Calculated properties

At the PET-OMat-S (machine-learned potential) level, Cu2LaNi [R3m] shows a heat of formation of -0.22 eV per atom.